DFT results

formula	symmetry	theory	remark	highest phonon wavenumber at q = 0 (without LO–TO splitting) [cm⁻¹]
ThBi	R-3m	SOGGA11	without LO-TO splitting	127
C3Se8	P-1	rVV10	without LO-TO splitting	1406
Sc3ZrPd2	P4/mmm	MACE-MPA-0 (machine-learned potential)	without LO-TO splitting	203
Co2NiGa	P4/mmm	LDA	without LO-TO splitting	297